* CH$_{3}$CH$_{2}$OH/Ru(0001) with 1.3 preadsorbed C6H5C2H5 per nm², 1.59 nm² cell, PhEt: ethylbenzene: rev-vdW-DF2 d$_{min}$(O–Ru), adsorbate O to surface Ru 2.35 angstrom, maximum C–H bond distance in the adsorbate 1.11 angstrom, C–C bond distance in the adsorbate 1.51 angstrom, intramolecular C–O bond length of the adsorbed species 1.46 angstrom, intramolecular O–H bond length of the adsorbed species 0.99 angstrom